DFT-PBEsol predicts that Co3Ni5Ge8 in Pm, No. 6 has an average DOS within approximately ±0.4 eV of the Fermi level of 0.409 states/eV per atom. rVV10 gives a sheet of Pt3TeSe5 in R3 (1 layer) (remark: doubtful) a conduction band minimum below the vacuum level of 4.66 eV.